Simulation summary

compound & space group & method & result \\
\hline
Y5Bi4S & I4/m & r2SCAN+rVV10 & occupied S 3p band center relative to the Fermi level -4.94 eV \\
Y6Bi3As2Te & C2/m & r2SCAN+rVV10 & occupied As 4s band center relative to the Fermi level -11.09 eV; 4p orbital population per As atom (occupied states) 4.0; occupied As 4p band center relative to the Fermi level -3.07 eV; 5s orbital population per Te atom (occupied states) 1.6; occupied Te 5s band center relative to the Fermi level -12.65 eV; 5p orbital population per Te atom (occupied states) 4.5 \\
europium zinc arsenide EuZn$_2$As$_2$ & P$\bar{3}$m1, No. 164 & r²SCAN & occupied As 4s band center relative to the Fermi level -11.80 eV; 4p orbital population per As atom (occupied states) 4.4; occupied As 4p band center relative to the Fermi level -3.56 eV \\
Au2InTe3 & Cc & r2SCAN+rVV10 & occupied Te 5s band center relative to the Fermi level -11.63 eV; 5p orbital population per Te atom (occupied states) 4.4; occupied Te 5p band center relative to the Fermi level -3.16 eV \\
HgGeSe & C2/m, No. 12 & r2SCAN+rVV10 & occupied Se 4p band center relative to the Fermi level -3.67 eV \\
Y6BiP3S2 & C2/m & r²SCAN & occupied P 3p band center relative to the Fermi level -3.31 eV; 3p orbital population per S atom (occupied states) 4.8; occupied S 3p band center relative to the Fermi level -4.87 eV \\
ZrSiAs & Pnma, No. 62 & r²SCAN & occupied As 4p band center relative to the Fermi level -3.20 eV \\
lanthanum nickel ruthenium arsenide LaNiRuAs$_2$ & P4/nmm, No. 129 & r²SCAN & occupied Ru 4d band center relative to the Fermi level -2.41 eV; 4s orbital population per As atom (occupied states) 1.5; occupied As 4s band center relative to the Fermi level -11.81 eV; 4p orbital population per As atom (occupied states) 3.5; occupied As 4p band center relative to the Fermi level -4.25 eV \\
lanthanum gold arsenide La$_2$Au$_2$As$_3$ & C2/m, No. 12 & r²SCAN & occupied As 4s band center relative to the Fermi level -11.18 eV; 4p orbital population per As atom (occupied states) 3.7; occupied As 4p band center relative to the Fermi level -3.17 eV \\
Sn$_3$Se$_3$S & Cmcm, No. 63 & r2SCAN+rVV10 & occupied S 3p band center relative to the Fermi level -2.75 eV \\
Y$_6$Sb$_3$As$_2$Te & C2/m, No. 12 & r2SCAN+rVV10 & occupied As 4s band center relative to the Fermi level -11.04 eV; 4p orbital population per As atom (occupied states) 4.0; occupied As 4p band center relative to the Fermi level -2.95 eV; 5s orbital population per Te atom (occupied states) 1.6; occupied Te 5s band center relative to the Fermi level -12.58 eV; 5p orbital population per Te atom (occupied states) 4.5 \\
PrNi2As2 & P4/nmm & r²SCAN & occupied As 4p band center relative to the Fermi level -4.25 eV \\
bismuth hafnium telluride BiHfTe & R$\bar{3}$m, No. 166 & r2SCAN+rVV10 & occupied Te 5s band center relative to the Fermi level -11.26 eV; 5p orbital population per Te atom (occupied states) 4.3; occupied Te 5p band center relative to the Fermi level -2.87 eV \\
rock-salt PaAs & - & r²SCAN & occupied As 4p band center relative to the Fermi level -3.33 eV \\
scandium hafnium tin carbide ScHfSnC & P6$_3$mc, No. 186 & r²SCAN & occupied Sn 5p band center relative to the Fermi level -2.84 eV; 2p orbital population per C atom (occupied states) 3.4; occupied C 2p band center relative to the Fermi level -3.01 eV \\
YFe4As12 & Im-3 & r²SCAN & occupied As 4p band center relative to the Fermi level -3.44 eV \\
Hf4GaSiC2 & P-6m2 & r²SCAN & occupied Si 3p band center relative to the Fermi level -3.00 eV; 2p orbital population per C atom (occupied states) 3.3; occupied C 2p band center relative to the Fermi level -3.60 eV \\
Sc$_6$C$_2$PS$_3$ & C2/m, No. 12 & r²SCAN & occupied S 3p band center relative to the Fermi level -4.69 eV \\
La$_4$SiAsSe$_2$ & P2/m, No. 10 & r2SCAN+rVV10 & occupied As 4s band center relative to the Fermi level -10.39 eV; 4p orbital population per As atom (occupied states) 3.8; occupied As 4p band center relative to the Fermi level -2.40 eV; 4p orbital population per Se atom (occupied states) 4.5; occupied Se 4p band center relative to the Fermi level -3.98 eV \\
Cu2Cr3TaS8 & Pmma & r²SCAN & occupied S 3p band center relative to the Fermi level -3.71 eV \\
La4In2C & I41/amd & r²SCAN & occupied In 5p band center relative to the Fermi level -1.42 eV; 2p orbital population per C atom (occupied states) 3.0; occupied C 2p band center relative to the Fermi level -1.98 eV \\
uranium nickel phosphide U$_2$Ni$_{12}$P$_7$ & P$\bar{6}$, No. 174 & r²SCAN & occupied P 3p band center relative to the Fermi level -5.33 eV \\
lanthanum molybdenum carbide La$_2$MoC$_2$ & Pnma, No. 62 & r²SCAN & occupied C 2p band center relative to the Fermi level -2.48 eV \\
La$_6$BiSb$_3$Te$_2$ & C2/m, No. 12 & r2SCAN+rVV10 & occupied Te 5s band center relative to the Fermi level -12.00 eV; 5p orbital population per Te atom (occupied states) 4.5; occupied Te 5p band center relative to the Fermi level -3.76 eV \\
Y$_5$PTe$_4$ & I4/mmm, No. 139 & r2SCAN+rVV10 & occupied Te 5p band center relative to the Fermi level -4.28 eV \\
mercury indium chloride Hg$_2$InCl & Cmcm, No. 63 & r2SCAN+rVV10 & occupied Cl 3p band center relative to the Fermi level -4.45 eV \\
La6BiSb2As3 & C2/m & r2SCAN+rVV10 & occupied As 4s band center relative to the Fermi level -9.83 eV; 4p orbital population per As atom (occupied states) 3.9; occupied As 4p band center relative to the Fermi level -1.88 eV \\
Hf$_2$Ti$_4$C$_3$P$_3$ & C2/c, No. 15 & r²SCAN & occupied P 3p band center relative to the Fermi level -3.36 eV \\
silver tin telluride Ag$_3$Sn$_4$Te$_8$ & C2/m, No. 12 & r2SCAN+rVV10 & occupied Te 5s band center relative to the Fermi level -11.27 eV; 5p orbital population per Te atom (occupied states) 4.4; occupied Te 5p band center relative to the Fermi level -2.77 eV \\
tin telluride Sn$_7$Te$_{10}$ & R$\bar{3}$m, No. 166 & r2SCAN+rVV10 & occupied Te 5p band center relative to the Fermi level -2.77 eV \\
Cs$_3$PbBi$_2$ intermetallic & Ibam, No. 72 & r2SCAN+rVV10 & occupied Bi 6s band center relative to the Fermi level -10.21 eV; 6p orbital population per Bi atom (occupied states) 4.0; occupied Bi 6p band center relative to the Fermi level -1.35 eV \\
BaSnAs2 & I4/mcm & r2SCAN+rVV10 & occupied As 4s band center relative to the Fermi level -10.26 eV; 4p orbital population per As atom (occupied states) 4.1; occupied As 4p band center relative to the Fermi level -2.24 eV \\